rev-vdW-DF2 with HSE06 band edges predicts that B_i in 3C-CSi (F-43m) (with the pure elements as reservoirs) (remark: a lower state may be missing; an unsure finite-size correction; not checked against measurements) has a defect formation energy with E_F halfway between the VBM and CBM of 4.41 eV and a defect charge state q (E_F at midgap) of 3 e.

HISS + one-dimensional multiphonon theory with HSE06 coupling gives the (C_Si + Au_Si) complex in diamond cubic Si (net spin 1 μB at charge 0 and 2 μB at charge -1) (remark: the spin is unsure; from an extrapolated curve; other routes probably dominate; such values missed their lab check badly, and real capture can be far faster) a hole-capture cross section of the -1 charge state at 300 K, direct multiphonon process of 6.3e-22 cm².